Rb2Pu3AsO12 (space group P-1) | r2SCAN+U | first-neighbor distance r(As–O) 1.79 Å | first-neighbor distance r(Pu–O) 1.90 Å | first-neighbor distance r(Rb–O) 3.13 Å
AgAuO2 (space group Pmna) | r2SCAN meta-GGA | first-neighbor distance r(Au–O) 2.01 Å | first-neighbor distance r(Ag–O) 2.33 Å
orthorhombic K5As3O10 (space group P2_12_12_1) | r2SCAN meta-GGA | first-neighbor distance r(As–O) 1.64 Å | first-neighbor distance r(K–O) 2.63 Å
tetragonal La14MgBi (space group P4/mmm) | r2SCAN meta-GGA | first-neighbor distance r(La–Mg) 3.65 Å | first-neighbor distance r(La–Bi) 3.66 Å | nearest-neighbour spacing d(La–La) 3.66 Å
BaPdScS3 (space group Cmcm) | r2SCAN meta-GGA | first-neighbor distance r(Pd–S) 2.35 Å | first-neighbor distance r(Sc–S) 2.65 Å | first-neighbor distance r(Ba–S) 3.13 Å
orthorhombic Ba2Pd2Cu (space group Immm) | r2SCAN meta-GGA | first-neighbor distance r(Pd–Cu) 2.69 Å | first-neighbor distance r(Ba–Pd) 3.27 Å
YMg2Au4In (space group R-3m) | r2SCAN meta-GGA | first-neighbor distance r(Mg–Au) 2.78 Å | first-neighbor distance r(Au–In) 2.90 Å | first-neighbor distance r(Y–Au) 3.03 Å
triclinic Cs2K2Cd3O5 (space group P-1) | r2SCAN meta-GGA | first-neighbor distance r(Cd–O) 2.15 Å | first-neighbor distance r(K–O) 2.64 Å | first-neighbor distance r(Cs–O) 2.84 Å